Crystal & Space group & Theory & Result \\
\hline
Ti$_{2}$RuPd & No. 123 & r²SCAN & CIELAB lightness L* 76; redness (a*) -2; yellowness (b*) -3; chroma (C*$_{ab}$) 3 \\
CaMnF$_{5}$ & No. 14 & r²SCAN+U & net magnetization 0.00 μ_B/atom \\
La2Ni4AlGe3 & P-4m2 & r²SCAN & CIELAB lightness L* 74; redness (a*) 0.00; yellowness (b*) 6; chroma (C*$_{ab}$) 6 \\
CsAg$_{5}$F$_{8}$ & No. 12 & r²SCAN & volume 16.4 Å³ per atom \\
BaPd2In5 & Immm & r²SCAN & compression modulus 61 GPa \\
Ni$_{6}$Ir$_{2}$Ga & No. 2 & r²SCAN & net magnetization 0.46 μ_B/atom \\
Rb3H6TeO6Cl3 & R-3c & r²SCAN & ΔE$_{hull}$ 0.0 meV per atom; cohesive energy 3.49 eV per atom; density 3.03 g cm⁻³; ΔH$_{f}$ (incl. SOC) -1.406 eV per atom \\
Hf$_{4}$NbIn$_{3}$ & No. 123 & r²SCAN & V$_{zz}$ at the Nb nucleus 13.7 ×10²¹ V/m²; asymmetry parameter of the electric field gradient at Nb 0.00; Nb quadrupolar coupling constant C$_{Q}$ (absolute value) 106 MHz; highest pure quadrupole resonance frequency of niobium 17.7 MHz \\